Task: estimate the r2SCAN+U+rVV10 result for NaFe₂I₂Br₆ (P1̄).
Answer: n-type DOS effective mass 3.9 m0, effective density of states at the conduction band edge at room temperature 2e+20 per cm³, energy distance to the next-lowest conduction band with the same spin orientation 0.94 eV, hole effective mass mh* 4.5 m0, mdh* 5.9 m0 and Nv at room temperature 3.6e+20 per cm³

Q: What does r2SCAN+rVV10 give for K₃Na₅Cl₈ (R3̄m)?
A: The n-type DOS effective mass is 0.43 m0, the effective density of states at the conduction band edge at room temperature is 7e+18 per cm³, the CB1–CB2 separation is 1.49 eV, the hole effective mass mh* is 3.8 m0, the mdh* is 5.2 m0 and the Nv at room temperature is 3e+20 per cm³.